DFT results

Formula & Space group & System & Method & Remark & Result \\
\hline
Li$_{2}$PbNP & P4/mmm & - & PBE & - & volume per atom 15.6 Å³ per atom \\
GeSi$_{3}$ & P3m1 & - & PBE & - & lowest optical phonon frequency at Γ (imaginary shown as negative) 88.95 cm⁻¹ \\
Sc$_{2}$BN$_{3}$ & P$\bar{3}$m1 & - & PBEsol & - & volumetric mass density 4.301 g/cc; average distance from each atom to its closest neighbor 2.065 angstrom; a-axis length 2.991 angstrom; cell parameter along the c axis 7.112 angstrom; average B-site bond length (6 nearest neighbors) 1.965 angstrom \\
WMoN & P2/m & - & r²SCAN & - & volume per atom 12.0 Å³ per atom \\
rock-salt yttrium antimonide & - & - & PBE & without LO-TO splitting & highest Γ-point phonon frequency 159 cm⁻¹ \\
cubic perovskite strontium zirconate & - & - & r²SCAN & - & electron band mass 0.51 m_e \\
33R-silicon carbide & - & -1.5% uniaxial strain along [11-20] & MEAM (force field) & - & E(ε) − E(0) 2.645 meV/atom; longitudinal stress in uniaxial tension (+) or compression (−) -5.459 GPa \\
hafnium titanate & Pmc2$_{1}$ & -0.75% biaxial strain in the (100) plane & PET-OMAD-S (machine-learned potential) & - & volume per atom 18.0 Å³ per atom \\
CuZnSe$_{2}$ & R3m & +1% biaxial strain in the (0001) plane & r²SCAN & - & density of electronic states g(E) within roughly 0.2 eV on either side of the Fermi level 0.499 states/eV per atom; mean Fermi speed 4.435 10⁵ m/s; E(ε) − E(0) 1.628 meV/atom; mean in-plane normal stress in the tension-positive convention 1.238 GPa \\
VO2 & P42nm & - & PBE & not the ground state & density of electronic states g(E) within roughly 0.4 eV on either side of the Fermi level 0.623 states/eV per atom; maximum local spin moment 0.814 Bohr magnetons \\
NaHHf$_{2}$O$_{5}$ & Cm & - & BLYP & - & directionally averaged hole effective mass (harmonic mean) 1.633 m_e \\
Sn$_{2}$TiTaO$_{6}$ & Pmm2 & - & rev-vdW-DF2 & - & volume per atom 13.0 Å³ per atom \\
ScPb2NbO6 & Pmm2 & +0.8% uniaxial strain along [010] & TPSS & doubtful & directionally averaged hole effective mass (harmonic mean) 0.539 m_e \\
FeAsS & P21/c & +2% biaxial strain in the (100) plane, other dimensions held & PBEsol & - & average distance from each atom to its closest neighbor 2.253 angstrom; smallest first-neighbour distance of arsenic 2.394 angstrom; distance from arsenic to the furthest atom in its first coordination sphere 2.429 angstrom \\
barium aluminum tantalate & P4/mmm & +2% biaxial strain in the (100) plane, other dimensions held & HSE06@PBE & - & theoretical VBM–CBM gap 2.86 eV \\
PbZnSnSe4 & I-4 & -2% uniaxial strain along [001] & r2SCAN+rVV10 & - & theoretical VBM–CBM gap 0.79 eV \\